Calculated properties

| Compound | Space group | Case | Theory | Single-axis r.m.s. atomic displacement √⟨u²⟩ of Au at T = 298 K (r2SCAN meta-GGA) [angstrom] |
|---|---|---|---|---|
| AuBe4Cu9Si4B2S20 | I-4, no. 82 | element: Au | r2SCAN, harmonic | 0.170 |